Simulation summary

- cubic Mg3N2 in Ia-3, beryllium-for-magnesium substitution, sublattice concentration 1/24: GGA-PBEsol substitutional energy 0.5 eV